Calculated properties

Crystal & Symmetry & Functional & Remark & Formation energy per atom [eV/atom] \\
\hline
RuIr & P-3m1 & r2SCAN & - & -0.02 \\
Sc5Pd4Au & P4/mmm & HSE06 & doubtful: it includes the strain energy of another functional's geometry & -1.01 \\
BaCu₂PdO₄ (barium copper palladium oxide) & Ama2 & MACE-MPA-0 (machine-learned potential) & - & -1.06 \\
Sr₂PbS₃ (strontium lead sulfide) & C2/c & BLYP & doubtful: it includes the strain energy of another functional's geometry & -1.90 \\
CdWSe4 & Pnc2 & HSE06 & doubtful: it includes the strain energy of another functional's geometry & -0.16 \\
Ba₂PdS (barium palladium sulfide) & Imma & HSE06 & - & -1.40 \\
Ga2Al2PAs3 & Pmm2 & r2SCAN+D3(BJ) & - & -0.54 \\
Zr₂Nb₂Fe₄AsP₃ & Pm & HSE06 & doubtful: it includes the strain energy of another functional's geometry & -0.55 \\
YTlGeBr₆ & P312 & LDA & doubtful: it includes the strain energy of another functional's geometry & -1.49 \\
Co-Cu-Al compound Co₅CuAl₆ & Cmmm & LDA & doubtful: it includes the strain energy of another functional's geometry & -0.59 \\
AgHg₂InSe₂S₂ & Fmm2 & SCAN & doubtful: it includes the strain energy of another functional's geometry & -0.34 \\
BaGa₄O₇ (barium gallium oxide) & C2/c & PBEsol+D3 & doubtful: it includes the strain energy of another functional's geometry & -2.17 \\
Rb₂TiCl₄Br₂ & I4/mmm & PBEsol & - & -1.81 \\
Cs3Ag2Cl3Br2 & I4/mmm & BEEF-vdW & doubtful: it includes the strain energy of another functional's geometry & -1.48 \\
Bi₂Sb₂SeTe₅ & Imm2 & SevenNet-0 (machine-learned potential) & - & -0.09 \\
Sc-Fe-Co compound Sc₄FeCo₃ & I4/mmm & r2SCAN & - & -0.15 \\